crystal & system & functional & remark & result \\
\hline
amorphous mixed oxide of indium, gallium and zinc in the atomic proportions 1:4:1 & Ga atom (bonded to 4 O; 3.74 Å from the defect) at an O vacancy holding one H (charge -1; as H on metal; the missing O was bonded to 1 In and 2 Ga; nearest metals Ga at 1.4 Å, In at 1.9 Å, Ga at 2.1 Å, In at 3.4 Å and Ga at 3.5 Å) & HSE06 on r2SCAN geometries & such values missed their lab check; a learned potential made the glass; metals trap two of the electrons, and in HSE06 such forms are almost never as stable as charge +1 & ⁷¹Ga NMR quadrupolar coupling parameter C_Q -16.6 MHz \\
amorphous Ga-Zn mixed oxide with a molar Ga-to-Zn ratio of 1:2 & Ga atom (bonded to 4 O; 2.47 Å from the defect) at interstitial H (charge -1; as a hydroxyl; nearest metals Zn at 2.4 Å, Ga at 2.5 Å, Zn at 2.5 Å, Zn at 2.5 Å and Ga at 3.0 Å) & LAK on r2SCAN geometries & such values missed their lab check; a learned potential made the glass; metals trap two of the electrons, and in HSE06 such forms are almost never as stable as charge +1; the sign means little, as η is near 1 & ⁷¹Ga NMR quadrupolar coupling parameter C_Q -19.4 MHz \\
amorphous InGaZnO$_{4}$ with a low mass density of 5.53 g cm⁻³ & Ga atom (bonded to 4 O; 3.93 Å from the defect) at interstitial H (charge +1; as a hydroxyl; nearest metals Ga at 2.3 Å, Zn at 2.6 Å, Zn at 2.9 Å, Zn at 3.6 Å and Zn at 3.6 Å) & HSE06 on r2SCAN geometries & such values missed their lab check; a learned potential made the glass; includes a lasting rearrangement of the glass & ⁷¹Ga NMR quadrupolar coupling parameter C_Q 17.6 MHz \\
amorphous In-Ga-Zn oxide (In:Ga:Zn = 1:1:2) & Ga atom (bonded to 4 O at 1.82 to 1.91 Å), defect-free, quenched sample 2 & r²SCAN & such values missed their lab check; a learned potential made the glass; the sign means little, as η is near 1 & ⁷¹Ga NMR quadrupolar coupling parameter C_Q -12.8 MHz; quadrupolar asymmetry parameter η$_{Q}$ 0.98 \\